Calculated properties

RPBE//rev-vdW-DF2 run on CH3NCH2 adsorption on Ni-terminated δ-Ni2Si(100), axes ordered b < a < c (remark: the same calculation in rev-vdW-DF2 missed its lab check on binding energies) finished: harmonic Gibbs free energy of adsorption at 10 Pa and 200 °C = 0.44 eV, harmonic Gibbs free energy of adsorption at 10 Pa and 300 °C = 0.68 eV, harmonic Gibbs free energy of adsorption at 10 Pa and 400 °C = 0.92 eV